We ran PBEsol on HSE06 geometries on an oxygen divacancy (V_O–V_O) in m-HfO2 (charge +1, spin 1/2, on the O site with 4 Hf at a mean 2.20 Å and the O site with 3 Hf at a mean 2.08 Å, about C1 symmetry, nucleus: Hf with 5 O at 2.03 to 2.23 Å, 3.43 Å from the atom with the most spin) (remark: hardly checked against measurements for such a metal; the orbital term is left out, and may be large; the isotropic part lacks core polarization) and found that its isotropic ¹⁷⁷Hf hyperfine coupling a is -1.03 MHz and its axial ¹⁷⁷Hf hyperfine coupling b (A∥ = a + 2b) is 8.55 MHz.